At the PBEsol on r2SCAN geometries level, silicon impurity atoms dissolved in tetragonal Al3Ti (#139) (rich limits set by the pure elements or spontaneous vacancies, ignoring other compounds) (remark: the same calculation in r2SCAN missed its lab check; this route is in doubt) shows an equilibrium E_a for Al-vacancy-assisted diffusion from the ground-state site, Ti-rich of 2.83 eV and an equilibrium E_a for Al-vacancy-assisted diffusion from the ground-state site, Al-rich of 3.37 eV.
At the RPBE on r2SCAN geometries level, zinc impurity atoms dissolved in tetragonal Al2Cu (#140) (rich limits set by the pure elements or spontaneous vacancies, ignoring other compounds) (remark: the same calculation in r2SCAN missed its lab check) shows an equilibrium E_a for Al-vacancy-assisted diffusion from the ground-state site, Cu-rich of 1.56 eV and an equilibrium E_a for Al-vacancy-assisted diffusion from the ground-state site, Al-rich of 2.01 eV.